Simulation summary

2×1 reconstruction of Si(100) saturated with one H per dimer atom, compared against amorphous SiO$_{2}$ carrying 4.1 OH per nm², initial uptake of SiH3Cl with no inhibitor, precursor at 10 Pa; transition-state theory on rev-vdW-DF2//r²SCAN+rVV10 (no better than guessing on published processes) (remark: this method missed its lab check on sticking probabilities; first steps on ideal surfaces, not a film's selectivity; one patch of a glass that a learned potential made; the slab has a lower form; this approach missed its lab check on selectivity); log₁₀[r$_{uptake}$(H-terminated Si)/r$_{uptake}$(SiO$_{2}$)] at 400 °C: -5.4; log₁₀[r$_{uptake}$(H-terminated Si)/r$_{uptake}$(SiO$_{2}$)] at 500 °C: -4.5; log₁₀[r$_{uptake}$(H-terminated Si)/r$_{uptake}$(SiO$_{2}$)] at 600 °C: -3.8